Simulation summary

oxygen vacancy (V_O) in the vicinity of the β-Ga₂O₃(2̄01)/amorphous SiO₂ interface, site with 3 Ga nearest neighbours, 3.7 Å into β-Ga₂O₃ from interface 1 by TASK (remark: one site in one model; shallow levels aren't counted; a nearby site is lower; a lower state of another sort isn't counted) → most stable charge state q with Fermi level at the valence-band maximum of β-Ga₂O₃ 2 e, preferred charge state for Fermi level at CBM (β-Ga₂O₃) 0.00 e